At the HSE06 on r²SCAN+rVV10 geometries level, orthorhombic Pca2₁ ZrO2 ((011) film at +2% biaxial strain, lowest unconstrained path found for polarization reversal in 32 formula units) shows a calculated band gap Eg (at the transition state) of 5.45 eV.
According to r²SCAN+rVV10, Sr-doped polar orthorhombic Hf0.5Zr0.5O2 (Pca2₁) with Sr on 6.25% of cation sites and charge-compensating vacancies on 3.12% of O sites ((001) film at +2% biaxial strain, one quasi-random Hf15Zr15Sr2O62 cell, uniform polarization reversal through the tetragonal structure) (remark: not checked against measurements; the tetragonal structure is distorted; the reversed state isn't stable) has an Eb to reach the tetragonal phase of 23.2 meV per formula unit.
According to HSE06, interstitial Si near the interface of SiO2 on Si(001) (model 3) (2.3 Å into the amorphous SiO2 from interface 1, bonded to 2 O + 2 Si at charge +2, bonded to 3 Si at charge -2) (remark: one site in one model; one charge is only metastable; includes a wider rearrangement of the stack; the defect moves or rebonds away from this site; not converged with the cell's size; its depth differs with its charge; this method missed its lab check; includes rebonding) has a 1D configuration coordinate offset ΔQ, charge states +2/0 of 14.8 amu^½ Å.
According to ωB97M-V/SMD//B3LYP-D4, the aqueous cleavage of the Si-Ge bond of SiH2-Ge on an edge of a ten-atom cage cut from silicon and capped with H, as on a (100) face, with Si elsewhere (a cluster model of SiGe) by F⁻ (3 further explicit waters, etchant at 1 mol/L, associative path) (remark: this method missed its lab check; ωB97M-V's barriers for Ge and SiGe are far above those from measured etch rates) has an overall free-energy barrier ΔG‡ (25 °C, largest climb from the reactants or any earlier minimum) of 85.3 kJ mol⁻¹, a lg(k/s⁻¹) per bond from Eyring theory at 25 °C and c(etchant) = 1 mol/L of -2.2 and a log k2 (Eyring, per bond, k2 in M⁻¹ s⁻¹, 25 °C, infinite dilution) of -2.2.
According to HSE06 on r²SCAN geometries, an O atom (bonded to 1 In and 3 Zn; 3.58 Å from the defect) at interstitial H (charge +1; as a hydroxyl; nearest metals Zn at 2.2 Å, Zn at 2.3 Å, Zn at 2.4 Å, Zn at 2.5 Å and Zn at 2.6 Å) in amorphous InZnO_x (In/Zn = 1/5) (remark: such values missed their lab check; a learned potential made the glass) has a ¹⁷O quadrupole coupling constant (C_Q) of -3.06 MHz.
According to rev-vdW-DF2, the band of the rock of CH3 bonded to C (mixed with the symmetric N-C stretch of CH bonded to two C and N; the 4th highest in wavenumber of 5 such; one mode per cell) at the reacting site after the step SiH3(NiPr2) → SiH3* + NiPr2* on Ru(0001) (clean) (1.0 nm² cell) (remark: such values missed their lab check in r2SCAN+rVV10; the product may have lower forms) has a harmonic frequency ω of 645 cm^-1.
According to HSE06, beryllium substituting for zinc (BeZn) in zinc telluride (ZnTe) has a single stable charge state of the dopant of 0.00 e.
According to harmonic transition-state theory on rev-vdW-DF2, the reaction SiH2I2* → SiH2I* + I* on Si-terminated MnP-type RhSi(011) (axes b < a < c) precovered with 4.4 CH2CHCH2 per nm² (1.58 nm² cell) (remark: this method missed its lab check on clean surfaces' barriers; the layer rearranges into a higher form than its reference, and a lower one may exist; a lower path may have been missed; the saddle is mainly another motion than the bond's breaking) has a base-10 logarithm of the forward reaction rate constant in s⁻¹ at 200 °C of -7.2, a base-10 logarithm of the forward reaction rate constant in s⁻¹ at 300 °C of -3.8, a base-10 logarithm of the forward reaction rate constant in s⁻¹ at 400 °C of -1.4, a log10 of the reverse rate constant in s⁻¹ at 300 °C, per site at unit coverages of -6.1 and a base-10 logarithm of the reaction probability per incident gas molecule at 300 °C, if not blocked by the layer of -16.9.